Calculated properties

Within DFT-r2SCAN, a dilute Pt solute in GaTi8N4 (I4/m) is found to have an E_sol(Pt_Ga) of -2.00 eV, an enthalpy of solution of Pt substituting for Ga at the solubility limit of 0.05 eV and a relaxation volume of Pt on the Ga site of -1.8 Å3.